DFT results

| Compound | Case | Theory | Remark | Result |
|---|---|---|---|---|
| gaseous Zr(NH2)⁺ | triplet, cation of: amidozirconium | ωB97X-D3(BJ) | - | Zr-N distance 1.945 Å |
| the third transition state in the aqueous cleavage of the Zr-N bond of ZrF3-NHZr(OH)3 (a cluster model of the oxidised surface of a nitride of Zr) by H2O2 (keeping its O-O bond) | 3 further explicit waters, etchant at 1 mol/L, a path on which the metal first binds the new group; at this point: Zr-O forms and Zr-N breaks | B3LYP-D4/C-PCM | - | Zr-N distance (bond to the leaving group) 3.506 Å; magnitude of the imaginary frequency 93 cm-1 |
| the gas-phase reaction Zr(N(CH3)2)4 + SiH(NH2)3 → ZrH(N(CH3)2)3 + Si(NH2)3(N(CH3)2) | second reactant: a molecular model of a hydride on nitride; surface modeled: silicon nitride | ωB97X-D3(BJ) | - | Zr-N distance (reacting bond in the first reactant) 2.05 Å; Zr-N Mayer bond order (reacting bond in the first reactant) 0.90; Hirshfeld charge on the Zr in the first reactant 0.67 e; Si-H distance (reacting bond in the second reactant) 1.49 Å; Si-H Mayer bond order (reacting bond in the second reactant) 0.95; Hirshfeld charge on the Si in the second reactant 0.42 e |
| first intermediate in the aqueous cleavage of the Zr-N bond of ZrF3-NHZr(OH)3 (a cluster model of the oxidised surface of a nitride of Zr) by H2O2 (keeping its O-O bond) | 3 further explicit waters, etchant at 1 mol/L, a path on which the metal first binds the new group; at this point: with the bond whole and a new group other than water on the metal | B3LYP-D4/C-PCM | - | Zr-N distance (bond to the leaving group) 2.324 Å |
| gaseous Zr(NCO)(OMe)3⁺ | doublet, cation of: (isocyanato)trimethoxozirconium | ωB97X-D3(BJ) | - | Zr-N distance 2.022 Å; shortest Zr-O distance (center to ligand) 1.874 Å; longest Zr-O distance (center to ligand) 2.222 Å; smallest N-Zr-O angle 102 degrees; largest N-Zr-O angle 114 degrees; smallest O-Zr-O angle 105 degrees |
| gaseous Zr(NMe2)4⁻ | doublet, anion of: tetrakis(dimethylamido)zirconium (TDMAZ) | ωB97X-D3(BJ) | the ion is at best metastable | Zr-N distance (center to ligand) 2.134 Å; smallest N-Zr-N angle 99 degrees; largest N-Zr-N angle 122 degrees |